orthorhombic Cd₃MgO₄ (Amm2, no. 38) by PBEsol -> mass density 5.847 g cm⁻³, mean distance to the closest neighbouring atom 2.084 Å, unit cell dimension a 3.471 Å, lattice parameter b 7.017 Å, c 9.924 Å, Cd–neighbour distance averaged over the 4 closest atoms 2.190 Å
rhombohedral O₃ScY (R32, no. 155) by PBEsol -> mass density 4.699 g cm⁻³, mean distance to the closest neighbouring atom 2.141 Å, unit cell dimension a 5.549 Å, c 14.46 Å, Y–neighbour distance averaged over the 6 closest atoms 2.264 Å; vs measured: O3ScY (perovskite, Pnma): density 4.931 g/cm³ (from unit-cell volume)
orthorhombic Ca₃F₈Mg (Immm, no. 71) by PBE -> mass density 2.727 g cm⁻³, mean distance to the closest neighbouring atom 2.128 Å, unit cell dimension a 6.922 Å, lattice parameter b 7.214 Å, c 7.231 Å, Mg–neighbour distance averaged over the 6 closest atoms 2.071 Å
monoclinic CoIrNiRuSi₈ (P2/m, no. 10) by PBE -> mass density 6.181 g cm⁻³, mean distance to the closest neighbouring atom 2.353 Å, unit cell dimension a 6.886 Å, lattice parameter b 3.870 Å, c 6.905 Å, angle β between the conventional lattice vectors a and c 111.9 degrees
SnScInSe4 (F222) by PBEsol -> mass density 5.597 g cm⁻³, mean distance to the closest neighbouring atom 2.727 Å, Sn–neighbour distance averaged over the 6 closest atoms 2.819 Å
monoclinic PtTe₄W (P2₁/m, no. 11) by r²SCAN+D3(BJ) -> mass density 9.268 g cm⁻³, mean distance to the closest neighbouring atom 2.694 Å, unit cell dimension a 6.580 Å, lattice parameter b 3.793 Å, c 12.93 Å, angle β between the conventional lattice vectors a and c 98.98 degrees
tetragonal KLaO₆Ti₂ (I4̄2m, no. 121) by r2SCAN -> mass density 5.157 g cm⁻³, mean distance to the closest neighbouring atom 2.091 Å, unit cell dimension a 5.499 Å, c 7.876 Å, Ti–neighbour distance averaged over the 6 closest atoms 1.965 Å
Ba2PbAs2O8 (P1) by PBEsol -> mass density 6.253 g cm⁻³, mean distance to the closest neighbouring atom 1.908 Å, unit cell dimension a 5.624 Å, lattice parameter b 5.779 Å, c 7.665 Å, Pb–neighbour distance averaged over the 5 closest atoms 2.524 Å